We ran r2SCAN meta-GGA on the (301) face of Cu$_8$Ge in #139 and found that its surface formation energy is 1.36 J/m^2.
When the (100) face of Mg$_2$S$_4$SeZn$_3$ in #119 is calculated with r2SCAN meta-GGA, the surface formation energy is 0.55 J/m^2.
When the (130) surface of CsDyCdSe3 in Cmcm is calculated with r²SCAN+rVV10, the surface formation energy is 0.44 J/m^2.
We ran r2SCAN meta-GGA on the (110) face of BPSi$_2$ in #122 and found that its surface formation energy is 1.90 J/m^2.
We ran r2SCAN meta-GGA on the (10-12) face of lithium hexafluorogermanate (Li$_2$GeF$_6$) in #150 and found that its surface formation energy is 0.42 J/m^2.
We ran r2SCAN meta-GGA on the (112) face of Cu$_4$GdSi$_4$Zr in #123 and found that its surface formation energy is 1.48 J/m^2.
We ran r2SCAN meta-GGA on the (411) surface of Pd8Ag in I4/mmm and found that its surface formation energy is 1.63 J/m^2.
When the (105) surface of La3Cu4Ge4 in Immm is calculated with r2SCAN meta-GGA, the surface formation energy is 1.19 J/m^2.
We ran r²SCAN+U on the (02-1) surface of Ba8Ca8Mo7TeF56 in P1 and found that its surface formation energy is 0.49 J/m^2.
We ran r2SCAN meta-GGA on the (100) face of AlGaO$_4$Zn in #63 (remark: may be polar) and found that its surface formation energy is 2.85 J/m^2.
We ran r2SCAN meta-GGA on the (011) face of CrNi$_2$Se$_4$ in #74 and found that its surface formation energy is 0.50 J/m^2.
We ran r²SCAN+rVV10 on the (210) face of BaCu$_2$Te$_2$ in #62 (remark: may be polar) and found that its surface formation energy is 0.57 J/m^2.
We ran r2SCAN meta-GGA on the (10-14) surface of hR24-WB3 in R-3m and found that its surface formation energy is 3.40 J/m^2.
We ran r2SCAN meta-GGA on the (10-11) face of Ba$_3$Sn$_2$ in #148 and found that its surface formation energy is 0.48 J/m^2.
We ran r2SCAN meta-GGA on the (001) face of AgAlAu$_5$ in #123 and found that its surface formation energy is 1.04 J/m^2.
When the (110) face of NNb$_2$Ti in #129 is calculated with r2SCAN meta-GGA, the surface formation energy is 1.84 J/m^2.
When the (01-12) face of Ag$_6$InLi$_{12}$ in #148 is calculated with r2SCAN meta-GGA, the surface formation energy is 0.70 J/m^2.
We ran r2SCAN meta-GGA on the (210) face of Al$_2$Ir in #62 and found that its surface formation energy is 1.83 J/m^2.
When the (311) face of Nb$_5$O$_{15}$Sr$_4$ in #12 is calculated with r2SCAN meta-GGA, the surface formation energy is 1.33 J/m^2.
We ran r2SCAN meta-GGA on the (331) face of CPt$_2$Zr$_4$ in #227 and found that its surface formation energy is 2.17 J/m^2.
We ran r2SCAN meta-GGA on the (10-10) face of zirconium(III) nitride (ZrN) in #194 and found that its surface formation energy is 2.09 J/m^2.
We ran r2SCAN meta-GGA on the (0001) face of Ba$_3$O$_{26}$Si$_4$Ta$_6$ in #189 and found that its surface formation energy is 0.93 J/m^2.
When the (122) face of Ga$_3$GeV$_{12}$ in #47 is calculated with r2SCAN meta-GGA, the surface formation energy is 2.18 J/m^2.
When the (021) face of Br$_{48}$GaSb$_{15}$ in #8 is calculated with r²SCAN+rVV10, the surface formation energy is 0.18 J/m^2.